Simulation summary

crystal, space group, system, method, remark, ionization energy [eV]
(1 0 0)-oriented CsTaSBr4 surface, "C2, No. 5", 5.6 Å film, vdW-DF-cx, -, 6.59
(1 1 0)-oriented TiSnS4 surface, "Imma, No. 74", 7.5 Å film, DFT (LDA), -, 6.16
(0 0 1)-oriented wolframite-type GaNbO4 surface, -, 4.9 Å film, DFT (PBEsol), -, 7.05
(11-20)-oriented Cd2In2O5 surface, "R3m, No. 160", 3.5 Å film, DFT (PBEsol), -, 5.93
Cu2MoSe4, -, ultrathin sheet, rSCAN, -, 5.50
(1 0 0)-oriented NaO surface, "Immm, No. 71", 12.5 Å film, hybrid DFT (HSE06), -, 4.04
Zr2TiS3Se3, -, ultrathin sheet, r²SCAN+rVV10, -, 6.01
Ag2GeTe3, Cc, "(010) surface, 6.7 Å film", mBEEF, -, 5.41
Na2CdSiSe4, I-42m, "(001) surface, 9.9 Å film", DFT (LDA), -, 5.70
HfTiSnS6, "Cm, No. 8", "ultrathin sheet, 2 layers", HSE06+D3(BJ), doubtful, 7.05
(0 1 0)-oriented BaAu2GeTe4 surface, "I222, No. 23", 15.9 Å film, optPBE-vdW, -, 5.46
(1 0 0)-oriented Ga4AlN3P2 surface, "C2, No. 5", 3.8 Å film, DFT (PBEsol), -, 4.77
(1 0 0)-oriented PbClI surface, "P4/nmm, No. 129", 9.5 Å film, r²SCAN+rVV10, -, 6.69
AgCrP2S6, "P2/c, No. 13", "ultrathin sheet, 2 layers", hybrid DFT (HSE06), not the ground state, 6.65
(1 0 1)-oriented BaZnSe2 surface, "P42/m, No. 84", 4.3 Å film, hybrid DFT (HSE06), -, 5.65
(0 1 0)-oriented MgCd2O3 surface, "Cc, No. 9", 15.6 Å film, DFT (PBEsol), -, 5.68
(11-20)-oriented BaCaAu2As2 surface, "P-3m1, No. 164", 4.5 Å film, optB88-vdW, -, 3.77
In4Se3S, -, "Ga at the In position (Ga_In) (site 1 of 4) in a sheet, 6.25% Ga", hybrid DFT (HSE06), -, 6.53
(0 1 0)-oriented Mg6SSe5 surface, "C2/m, No. 12", 17.2 Å film, DFT (r2SCAN), -, 5.16
Zn5SSe3Te, R3m, "(11-20) surface, 4.0 Å film", PBEsol+D3(BJ), -, 5.94
Ga3Al2N2As3, R3m, "(11-20) surface, 7.3 Å film", DFT (LDA), -, 5.21
(11-20)-oriented PbMn2Cl6 surface, "P-31m, No. 162", 9.7 Å film, r²SCAN+rVV10, -, 6.43
(1 0 0)-oriented Ba4SbTe2Br surface, "I4/mmm, No. 139", 13.8 Å film, rev-vdW-DF2, -, 3.51
SnTeS4, "Pmn21, No. 31", "ultrathin sheet, 3 layers", DFT (LDA), -, 5.93